First-principles data

compound & space group & case & functional & remark & result \\
\hline
alpha-quartz SiO2 & #154 & fluorine–fluorine complex (F_O–F_i), charge -1, spin 1/2, about C1 symmetry, nucleus: F with 1 Si at 1.67 Å, part of the defect, 2.8 Å from the atom with the most spin & PBEsol on HSE06 geometries & this charge is never the stable one & N↑ − N↓ in the atom's Voronoi cell 0.062 electrons \\
diamond cubic Si & #227 & technetium on a lattice site (Tc_Si), charge 0, spin 1/2, about D2d symmetry, nucleus: Tc with 4 Si at 2.37 Å, part of the defect and with the most spin & PBEsol on HSE06 geometries & another electronic state than HSE06's; not a gapped ground state in this method & N↑ − N↓ in the atom's Voronoi cell 0.019 electrons \\
baddeleyite-type HfO2 & - & ruthenium-on-hafnium substitution (Ru_Hf), charge -1, spin 1/2, about C1 symmetry, nucleus: Hf with 7 O at 2.04 to 2.25 Å, 3.32 Å from the atom with the most spin & r2SCAN on HSE06 geometries & - & N↑ − N↓ in the atom's Voronoi cell 0.001 electrons \\
4H-SiC & - & aluminum–carbon complex (Al_Si–C_i), 4H polytype, charge 0, spin 1/2, on the quasi-cubic site of Si, about Cs symmetry, nucleus: C with 3 Si at 1.85 to 1.86 Å and 1 Al at 1.94 Å, 2.84 Å from the atom with the most spin, mean of 2 alike & r2SCAN on HSE06 geometries & - & N↑ − N↓ in the atom's Voronoi cell 0.012 electrons \\
beta-Si3N4 & - & vacancy–oxygen complex (V_Si–O_i), charge +3, spin 1/2, about C1 symmetry, nucleus: Si with 4 N at 1.71 to 1.77 Å, 2.68 Å from the atom with the most spin & r2SCAN on HSE06 geometries & - & N↑ − N↓ in the atom's Voronoi cell 0.019 electrons \\
HfZrO4 & Pc & C on O's site, polar orthorhombic phase, Hf and Zr in alternate (001) planes, charge +3, spin 1/2, on the O site with 2 Hf and 2 Zr at a mean 2.19 Å, about C1 symmetry, nucleus: Hf with 7 O at 2.03 to 2.25 Å, 3.2 Å from the atom with the most spin & DD-PBE0 on HSE06 geometries & - & N↑ − N↓ in the atom's Voronoi cell 0.012 electrons \\
sinoite (Si2N2O) & - & aluminum–vacancy complex (Al_Si–V_N), charge -1, spin 1/2, about C1 symmetry, nucleus: Si with 1 O at 1.63 Å and 3 N at 1.70 to 1.72 Å, 5.81 Å from the atom with the most spin & r2SCAN on HSE06 geometries & - & N↑ − N↓ in the atom's Voronoi cell 0.011 electrons \\
wurtzite GaN & P63mc & P on N's site next to interstitial F, charge 0, spin 1/2, about Cs symmetry, nucleus: F with 1 P at 2.07 Å, 3 Ga at 2.08 to 2.11 Å and 2 N at 2.36 Å, part of the defect, 2.07 Å from the atom with the most spin & DFT-HSE06 & this charge is never the stable one & N↑ − N↓ in the atom's Voronoi cell 0.134 electrons; spin-up minus spin-down s occupation in the atom's PAW sphere 0.006 electrons; l = 1 component of the spin population in the atom's PAW sphere 0.119 electrons \\